Computed values

gaseous BCl3(NMe3) (name: trichloro(trimethylamine)boron) was studied in binary-encounter-Bethe (BEB) theory on G0W0 levels//ωB97X-D3(BJ) (remark: not checked against measurements), where its total electron-impact ionization cross section at 12 eV equals 0.715 Å², its total electron-impact ionization cross section at 15 eV equals 3.22 Å², its total electron-impact ionization cross section at 20 eV equals 8.54 Å², its total electron-impact ionization cross section at 30 eV equals 16.2 Å², its total electron-impact ionization cross section at 50 eV equals 22.4 Å² and its total electron-impact ionization cross section at 70 eV equals 23.5 Å².